Q: What does transition-state theory on rev-vdW-DF2//r²SCAN+rVV10 (no better than guessing on published processes) give for the initial uptake of (cyclopentadienyl)tris(dimethylamido)zirconium with no inhibitor on bare W(110) versus amorphous HfO2 with 6.7 OH per nm² (precursor at 10 Pa) (remark: this method missed its lab check on sticking probabilities; first steps on ideal surfaces, not a film's selectivity; one patch of a glass that a learned potential made; this approach missed its lab check on selectivity; uptake on HfO2 may be too high; uptake on W(110) may be too high)?
A: The log10 of the uptake selectivity for W(110) over HfO2 (ratio of rates) at 150 °C is 0.0, the log10 of the uptake selectivity for W(110) over HfO2 (ratio of rates) at 250 °C is 0.0 and the log10 of the uptake selectivity for W(110) over HfO2 (ratio of rates) at 350 °C is 0.1.